First-principles data

Formula  Space group  Method  Bulk modulus B [GPa]
orthorhombic Ti<sub>3</sub>Ir<sub>2</sub>NiPb<sub>2</sub>Si  Amm2  SevenNet-l3i5 (machine-learned potential)  108